formula & system & method & H restoring force (t = 41.34 fs) [eV/Å] \\
\hline
hydrogen-terminated Si$_{0.5}$Ge$_{0.5}$ (100)-(2×1) with singly capped dimer atoms, modified by adding 4.9 × 10¹⁴ cm⁻² of HCl & recoil ejection of H from the surface, H atom 1.98 Å below the topmost atom, with 1 H-Ge bond to the surface, 3.443 eV recoil along the outward surface normal, 1.22 nm² cell, 0 K, single trajectory & r²SCAN molecular dynamics & 0.00 \\